Within r²SCAN, Mn2CoGa in P4mm is found to have an E_f of -0.11 eV atom⁻¹.
In4NP2As in Cm, No. 8 was studied in r2SCAN+D4 (remark: doubtful: it includes the strain energy of another functional's geometry), where its E_f equals -0.21 eV atom⁻¹.
Within r²SCAN, K3CuAg2C6 in C2/m, No. 12 is found to have an E_f of 0.23 eV atom⁻¹.
Within MACE-MPA-0+D3(BJ) (machine-learned potential), In2Ga2AlAs5 in Imm2, No. 44 is found to have an E_f of -0.27 eV atom⁻¹.
Within r²SCAN, AgHg2GaS4 in I-42m, No. 121 is found to have an E_f of -0.44 eV atom⁻¹.
Within LDA, BeHg2MgTe4 in I-4, No. 82 (remark: doubtful: it includes the strain energy of another functional's geometry) is found to have an E_f of -0.35 eV atom⁻¹.
When KNO3 (α, orthorhombic, G0_2, Pnma) is measured, the formation enthalpy is -494.63 kJ/mol (298 K). γ-KNO3 was studied in r²SCAN, where its E_f equals -1.05 eV atom⁻¹.
Within RPA@r2SCAN, Li3MoS3F3 in R3, No. 146 is found to have an E_f of -1.81 eV atom⁻¹.
Ag4SnSb in P4mm, No. 99 was studied in HSE, where its E_f equals 0.03 eV atom⁻¹.
TiV3C4 in Pmm2 was studied in HSE, where its E_f equals -0.08 eV atom⁻¹.
Sc8S5O7 in C2, No. 5 was studied in MACE-MPA-0 (machine-learned potential), where its E_f equals -2.79 eV atom⁻¹.
BaYAgTe3 in Cmcm was studied in r²SCAN, where its E_f equals -1.50 eV atom⁻¹.
Within r2SCAN+D4+SOC, BaZnGa3 in I-4m2, No. 119 is found to have an E_f of -0.45 eV atom⁻¹.
Au2ZnSiS4 in I-4 was studied in MACE-MPA-0 (machine-learned potential), where its E_f equals -0.33 eV atom⁻¹.
Ag2ZnCl4 in I-42m was studied in r²SCAN, where its E_f equals -0.93 eV atom⁻¹.
CdSiN2 in I-42d, No. 122 was studied in LDA (remark: doubtful: it includes the strain energy of another functional's geometry), where its E_f equals -0.90 eV atom⁻¹.
NaTlSe2 in R-3m, No. 166 was studied in GGA-PBEsol, where its E_f equals -0.50 eV atom⁻¹.
IrZnGa in P-62m was studied in HSE (remark: doubtful: it includes the strain energy of another functional's geometry), where its E_f equals -0.40 eV atom⁻¹.
Ca2MgTe3 in Cmcm, No. 63 was studied in optB88-vdW (remark: doubtful: it includes the strain energy of another functional's geometry), where its E_f equals -1.37 eV atom⁻¹.
Within LDA, GaAlInBP4 in Pm is found to have an E_f of -0.21 eV atom⁻¹.
Zn5GaSn in P4/mmm, No. 123 was studied in OFR2, where its E_f equals 0.16 eV atom⁻¹.
VMoNbC3 in Imm2, No. 44 was studied in r²SCAN, where its E_f equals -0.38 eV atom⁻¹.
Within GGA-PBEsol, TiOs2Sn in Fm-3m is found to have an E_f of -0.25 eV atom⁻¹.
Within r2SCAN-L, WRu2Zn in Fm-3m, No. 225 is found to have an E_f of -0.14 eV atom⁻¹.
Ta2Se5 in Cmmm, No. 65 was studied in SCAN+rVV10, where its E_f equals -0.35 eV atom⁻¹.
Within r²SCAN, Cd3MgSe4 in I-42m is found to have an E_f of -0.94 eV atom⁻¹.
Within OFR2, Zr2NiSb in Amm2 is found to have an E_f of -0.58 eV atom⁻¹.
Within TM, Co2ZnGe2 in P-3m1, No. 164 is found to have an E_f of -0.20 eV atom⁻¹.
Ge3Si11 in R3m was studied in PET-OMat-S (machine-learned potential), where its E_f equals 0.01 eV atom⁻¹.
Fe2P2O7 in C2/m, No. 12 was studied in GGA-PBEsol, where its E_f equals -1.78 eV atom⁻¹.
Within r2SCAN+SOC, AgCu2Pt in I-4m2, No. 119 is found to have an E_f of 0.00 eV atom⁻¹.
Within LDA, Nb2CoIr3 in R-3m, No. 166 (remark: doubtful: it includes the strain energy of another functional's geometry) is found to have an E_f of -0.29 eV atom⁻¹.